dissociation of adsorbed Al(C2H5)3F into adsorbed Al(C2H5)3 and an adsorbed F atom on Al-terminated γ-TiAl(110) | RPBE//rev-vdW-DF2 (remark: the surface itself rearranges; DFT didn't follow the whole path) | activation energy from the adsorbed reactant: 1.37 eV
the reaction CH3NHCH2* → CH3NHCH* + H* on Al/Co-terminated CoAl(110) | harmonic transition-state theory on rev-vdW-DF2 (remark: this method missed its lab check on barriers) | log10(k_f/s⁻¹) at 200 °C: 11.7 | log10(k_f/s⁻¹) at 300 °C: 12.0 | log10(k_f/s⁻¹) at 400 °C: 12.2 | log10(k_rev/s⁻¹) at 300 °C, per site at unit coverages: 7.7
loss of one Cl atom from adsorbed AlCl3 to the W(110) surface, leaving AlCl2* and Cl* | harmonic transition-state theory on r2SCAN+rVV10//rev-vdW-DF2 (remark: the same calculation in rev-vdW-DF2 missed its lab check on barriers; it probably has a faster way to split) | log10(k_f/s⁻¹) at 200 °C: 12.2 | log10(k_f/s⁻¹) at 300 °C: 12.3 | log10(k_f/s⁻¹) at 400 °C: 12.4 | log10 of the reactive uptake coefficient per gas-surface collision at T = 300 °C: 0.0
single Mo adatom on uncoated TaC(100) | transition-state theory on rev-vdW-DF2 with r2SCAN+rVV10's prefactor (remark: the same calculation in r2SCAN+rVV10 missed its lab check on barriers) | adatom hop rate per path along the easy diffusion direction at 25 °C: 2.3e+09 s⁻¹ | adatom hop rate per path along the easy diffusion direction at 100 °C: 8.4e+09 s⁻¹ | adatom hop rate per path along the easy diffusion direction at 250 °C: 3.6e+10 s⁻¹
4-layer stack of BN in Ab Ca Ac Cb stacking, stacking listed bottom to top, anions in uppercase | rev-vdW-DF2 with spin-orbit coupling (remark: not checked against measurements) | fraction of the CBM state localized on layer 1 from the bottom: 15 % | fraction of the CBM state localized on layer 2 from the bottom: 35 % | fraction of the CBM state localized on layer 3 from the bottom: 35 % | fraction of the CBM state localized on layer 4 from the bottom: 15 %
HfO2, O recoil, monoclinic baddeleyite structure, axes a < b < c, β = 99°, bonded to 4 Hf, 192-atom cell at 0 K, kicked along [0.17 -1 0.28], 30° from pointing at a bonded neighbour, on a line that passes 1.1 Å from the Hf atom 1.9 Å ahead | r2SCAN molecular dynamics (remark: this method missed its lab check in oxides; from the kinematics of one head-on collision with a free atom) | minimum incident H ion energy to transfer the threshold displacement energy (any surviving defect): 153 eV | minimum incident He ion energy to transfer the threshold displacement energy (any surviving defect): 53.4 eV | minimum incident B ion energy to transfer the threshold displacement energy (any surviving defect): 35.5 eV | minimum incident F ion energy to transfer the threshold displacement energy (any surviving defect): 34.5 eV | minimum incident Ar ion energy to transfer the threshold displacement energy (any surviving defect): 41.9 eV | minimum incident As ion energy to transfer the threshold displacement energy (any surviving defect): 59.0 eV
the gas-phase dissociative ionization e⁻ + AgCl(CNMe) → Ag(CNMe) + Cl⁺ + 2 e⁻, CNMe: methyl isocyanide | B2GP-PLYP-D3(BJ)//ωB97X-D3(BJ) (remark: not checked against measurements) | minimum energy thermochemically required for the reaction at 0 K: 17.42 eV
extra Ca atom in amorphous SiOₓ with x = 1.5, averaged over cells with only the lowest-energy site of each counted | r2SCAN+rVV10 on r2SCAN geometries (remark: not checked against measurements; the glass is a bond-switching model; charge or spin leaves the guest in some cells) | (+2/+1) level relative to the valence band maximum: 1.48 eV | (+1/0) level relative to the valence band maximum: 1.81 eV
Ag3 cluster adsorbed on clean AlN(10-10), lowest-energy structure found, unreacted with the surface | DFT (PBEsol) (remark: the same calculation in r2SCAN+rVV10 missed its lab check) | energy gain per atom on clustering of isolated adatoms (positive if clustering is favourable): 0.66 eV | energy required to detach a single atom from the cluster onto the bare surface as an isolated adatom: 0.61 eV | E_form per atom (vs. bulk metal): 0.85 eV | average energy per atom needed to remove all atoms of the cluster from the surface to vacuum as free atoms: 2.24 eV
cleavage of chlorine from surface-bound AlH3Cl, with AlH3 and Cl both staying adsorbed, on Al3Ta(110) terminated by aluminum | harmonic transition-state theory on r2SCAN+rVV10//rev-vdW-DF2 (remark: the same calculation in rev-vdW-DF2 missed its lab check on barriers) | log10(k_f/s⁻¹) at 200 °C: 11.5 | log10(k_f/s⁻¹) at 300 °C: 11.8 | log10(k_f/s⁻¹) at 400 °C: 12.0 | log10(k_rev/s⁻¹) at 300 °C, per site at unit coverages: 11.4
the reaction Ru(C2H5)Cp(CO)2* → Ru(C2H5)Cp(CO)* + CO* on Ru(10-15) | rev-vdW-DF2 (remark: this method missed its lab check) | activation energy from the adsorbed reactant: 0.30 eV | apparent activation barrier, referenced to the gas-phase reactant: -3.19 eV
amorphous form of Ga2O3, O atom (bonded to 4 Ga; 2.58 Å from the defect) at interstitial H (charge -1; as H on metal; nearest metals Ga at 1.5 Å, Ga at 1.9 Å, Ga at 2.9 Å, Ga at 3.2 Å and Ga at 3.3 Å) | HSE06 on r2SCAN geometries (remark: such values missed their lab check; a learned potential made the glass; usually not the lowest form at this charge) | nuclear quadrupole coupling constant C_Q of ¹⁷O: -2.38 MHz
monoclinic ZrO2 (#14), Ru_Zr defect, net spin moment: 1 μB for charge -3, 0 μB for charge -4, metastable defect configuration for charge -4 | HSE06 hybrid DFT (remark: one charge is never the lowest (negative U); it has rearranged away from the named sites; the host also self-traps holes; such energies were too low in their lab check) | vertical emission energy for radiative capture of a hole by the defect in charge state -4: 4.09 eV
amorphous indium zinc oxide with an atomic In:Zn ratio of 1:2, Zn atom (bonded to 5 O at 1.94 to 2.22 Å), melt-quench model no. 1, without defects | r2SCAN meta-GGA (remark: such values missed their lab check; a learned potential made the glass) | nuclear quadrupole coupling constant C_Q of ⁶⁷Zn: -29.0 MHz | asymmetry parameter of the nuclear quadrupole interaction: 0.86
aqueous Si-N scission of Si(NH2)2F-NHSiH3 (SiN cluster model) by 2 HF, with 3 extra water molecules treated explicitly, 1 mol L⁻¹ preassembled etchant, via an associative pathway | ωB97M-V/SMD//B3LYP-D4 (remark: this method missed its lab check; probably overstates the barrier, as another protonated group would leave first; ωB97M-V's Si-N barriers are far below those from measured etch rates) | ΔG‡(25 °C, largest rise from reactants or any earlier minimum): 52.7 kJ mol⁻¹ | log10 of the reaction rate per bond in 1/s from the Eyring equation at 25 °C with the preassociated etchant complex at 1 M: 3.6
SiBCN (amorphous, 8 at% H, model formula Si28B24N54C8H10), reaction B-N + H2 → B-H + H-N of one molecule with one B-N bond, for one 1.49 Å bond taken as typical, between an attacked B with 2 N and 1 C nearest neighbours and a leaving N with 1 B and 2 Si at 104° and 129° to the bond | r2SCAN on r2SCAN+rVV10 geometries (remark: the same calculation in r2SCAN+rVV10 missed its lab check on reaction energies; the glass is a bond-switching model; this glass's gap and easiest reactions may be those of defects) | reaction energy relative to the gas-phase molecule and the pristine glass (negative = exothermic): 0.38 eV